Computed values

When aqueous [LaF5(OH)]³⁻ (octahedral, singlet) is calculated with ωB97M-V/SMD//B3LYP-D4 with no outer waters, the La IAO atomic charge is 1.50 e, the average net charge per F ligand from IAO population analysis is -0.76 e, the IAO partial charge of the OH ligand is -0.70 e and the maximum hydrogen IAO charge is 0.355 e.
We ran ωB97M-V/SMD//B3LYP-D4 with no outer waters on [La(C2H4NO2)(H2O)8]2+ (solvent: water) (tricapped trigonal prismatic, singlet, ligand bound by 1 carboxyl O; ligand, in any protonation state: glycinate) and found that its La IAO atomic charge is 1.71 e, its intrinsic atomic orbital charge on the glycinate ligand is -0.58 e, its average H2O ligand charge (IAO) is 0.11 e and its maximum hydrogen IAO charge is 0.426 e.
We ran ωB97M-V/SMD//B3LYP-D4 with no outer waters on aqueous [La(C2H4O7P2)(H2O)5]⁻ (distorted dodecahedral, singlet, ligand bound by 3 phosphoryl O, protonated at alcohol O; ligand, in any protonation state: 1-hydroxyethane-1,1-diphosphonate) and found that its La IAO atomic charge is 1.70 e, its intrinsic atomic orbital charge on the 1-hydroxyethane-1,1-diphosphonate ligand is -3.15 e, its average H2O ligand charge (IAO) is 0.09 e and its maximum hydrogen IAO charge is 0.427 e.
We ran ωB97M-V/SMD//B3LYP-D4 with no outer waters on [La(NO3)(H2O)7]2+ (solvent: water) (square antiprismatic, singlet, ligand bound by 1 O; ligand, in any protonation state: nitrate) and found that its La IAO atomic charge is 1.81 e, its NO3 ligand group charge from intrinsic atomic orbital analysis is -0.75 e, its average H2O ligand charge (IAO) is 0.13 e and its maximum hydrogen IAO charge is 0.429 e.